Compound  System  Method  Remark  Result
single O vacancy in the near-interface region of an amorphous SiO2/(-201)-oriented β-Ga2O3 structure  site 1.7 Å inside β-Ga2O3, measured from interface 2, coordinated by 3 Ga  HSE06  one site in one model; a metastable level; a nearby site is lower; a lower state of another sort isn't counted; includes a wider rearrangement of the stack; not converged with the cell's size; this method missed its lab check  (+2/+1) charge-state transition level above the valence-band edge of β-Ga2O3 2.99 eV; transition level below conduction band of β-Ga2O3 (+2/+1) 1.20 eV; ε(+2/+1) − E_VBM, a-SiO2 3.36 eV; Ec − E(+2/+1), amorphous SiO2 4.11 eV
O_i near the interface between amorphous Al2O3 and β-Ga2O3(-201)  at a depth of 3.1 Å in amorphous Al2O3 from interface 1, bonded to 2 Al + 1 O for q = +2 and to 3 Al for q = -2  HSE06  one site in one model; a metastable level; its depth differs with its charge; this method missed its lab check  (0/-1) charge-state transition level above the valence-band edge of β-Ga2O3 3.30 eV; transition level below conduction band of β-Ga2O3 (0/-1) 0.89 eV; ε(0/-1) − E_VBM, a-Al2O3 2.62 eV; Ec − E(0/-1), amorphous Al2O3 2.82 eV; (-1/-2) charge-state transition level above the valence-band edge of β-Ga2O3 2.56 eV; transition level below conduction band of β-Ga2O3 (-1/-2) 1.64 eV